First-principles data

Compound & experiment & Functional & Remark & Result \\
\hline
CuBr (100) [F$\bar{4}$3m]/GaAs (100) [F$\bar{4}$3m] heterostructure, lattice match 2 & the interface of GaAs with CuBr: valence band offset = 0.85 eV (GaAs's edge is the higher, photoemission), conduction band offset = 0.74 eV (CuBr's edge is the higher, photoemission) & r²SCAN+rVV10 & not checked against measurements & valence offset (film less substrate) 0.69 eV; conduction offset (film less substrate) 0.64 eV \\
Fd-3m C(110) on Pnma Sr3SiO(100) & - & r²SCAN+rVV10 with HSE06 band edges & - & valence offset (film less substrate) -1.53 eV; conduction offset (film less substrate) 3.09 eV \\
CuI (100) [F$\bar{4}$3m]/InGaAs$_2$ (001) [P$\bar{4}$m2] [zincblende (100)] heterostructure, lattice match 4 & - & HSE06 & not checked against measurements & valence offset (film less substrate) 0.31 eV; conduction offset (film less substrate) 2.27 eV \\
F-43m ZnTe(110) on I-42d CdSnP2(110), fit 2 & - & HSE06 & not checked against measurements & valence offset (film less substrate) 0.27 eV; conduction offset (film less substrate) 1.11 eV \\
Pb$_2$ZrTiO$_6$ (110) [I4mm] [perovskite (100)]/CuScO$_2$ (11$\bar{2}$0) [P6$_3$/mmc] heterostructure & - & r²SCAN+rVV10 with HSE06 band edges & - & valence offset (film less substrate) -1.05 eV \\
Pnma SrCaSn(101) on P42/mmc PtS(110) & - & r²SCAN+rVV10 with HSE06 band edges & - & valence offset (film less substrate) 0.74 eV; conduction offset (film less substrate) -0.20 eV \\
La$_2$O$_3$ (0001) [P$\bar{3}$m1]/Sr$_3$SiO$_5$ (100) [P4/ncc] heterostructure & - & r²SCAN+rVV10 with HSE06 band edges & - & valence offset (film less substrate) -0.65 eV; conduction offset (film less substrate) -0.99 eV \\
Nd$_2$O$_2$Te (102) [I4/mmm]/SiS$_2$ (010) [Ibam] heterostructure & - & r²SCAN+rVV10 with HSE06 band edges & 4f levels left out & valence offset (film less substrate) 2.96 eV; conduction offset (film less substrate) 1.26 eV \\
AlInAs$_2$ (001) [P$\bar{4}$m2] [zincblende (100)]/ZnSnP$_2$ (100) [I$\bar{4}$2d] heterostructure, lattice match 3 & - & r²SCAN+rVV10 with dielectric-dependent hybrid r²SCAN band edges & not checked against measurements & valence offset (film less substrate) 0.07 eV; conduction offset (film less substrate) -0.12 eV \\
Cs$_2$Se$_3$ (110) [Cmc2$_1$]/Na$_2$PtO$_2$ (011) [Immm] heterostructure & - & r²SCAN+rVV10 with HSE06 band edges & - & valence offset (film less substrate) -0.54 eV; conduction offset (film less substrate) -2.09 eV \\
Sr$_3$P$_4$ (110) [Fdd2]/CaZrO$_3$ (010) [Pnma] heterostructure & - & r²SCAN+rVV10 with HSE06 band edges & - & valence offset (film less substrate) 3.06 eV; conduction offset (film less substrate) -1.07 eV \\
InSe (0001) [R3m]/La$_3$TaO$_7$ (110) [Cmcm] heterostructure & - & r²SCAN+rVV10 with HSE06 band edges & - & valence offset (film less substrate) 0.31 eV; conduction offset (film less substrate) -3.49 eV \\